Ni3CuAl6 (space group P3m1)
functional: r2SCAN meta-GGA
volume: 13.7 Å³ per atom

Mg3Zn5Pt4O16 (space group Cm)
functional: HSE06 hybrid DFT
volume: 11.1 Å³ per atom

BaScHf2N4 (space group R-3m)
functional: r2SCAN meta-GGA
calculated band gap: 0.00 eV

Mg2RhAuSb2 (space group I-42d)
functional: r²SCAN+rVV10
bulk modulus: 94 GPa

Ba3Pt7Au8 (space group Cmmm), (130) slab
functional: r2SCAN meta-GGA
surface energy: 1.20 J/m²

YScAl (space group Pnma), no spin
functional: r2SCAN meta-GGA
energy of formation: -0.34 eV per atom

OsSi2P4 (space group P21), (102) slab
functional: r2SCAN meta-GGA
surface energy: 1.20 J/m²

ZnGaSbTe (space group Pmn21), interstitial hydrogen atom
functional: r²SCAN+rVV10
binding energy of one added H atom: -1.84 eV
volume that one added H atom takes up: 22.1 Å³
change of the cell's net moment with one H atom added: 0.00 μB

LaIr5 (space group Imma)
functional: r2SCAN meta-GGA
spin polarisation of the current, negative for the minority spin: 0.00 %
lowest plasma frequency of any direction: 2.63 eV
highest plasma frequency of any direction: 2.77 eV
resistivity times mean free path: 17.7 10⁻¹⁶ Ω m²
resistivity times mean free path, along the best axis: 16.7 10⁻¹⁶ Ω m²
resistivity times mean free path, along the worst axis: 18.4 10⁻¹⁶ Ω m²

Li8MgNi (space group P4mm)
functional: r2SCAN meta-GGA
energy of formation: 0.00 eV per atom

YV7O19 (space group P63mc)
functional: r2SCAN meta-GGA
net moment: 0.00 μB per atom

GaAl2P3 (space group Cmc21)
functional: r2SCAN meta-GGA
net moment: 0.00 μB per atom